Calculations on the Fe_{Zn} defect in MgZnSe2 (space group No. 115) (an ordered alloy) with hybrid DFT (HSE06) (remark: less sure for a partly filled d or f shell; the host's gap may be too narrow; this method missed its lab check) yield a (1+/0) charge transition level above the VBM of 0.59 eV and a donor ionization energy (1+/0) of 2.35 eV.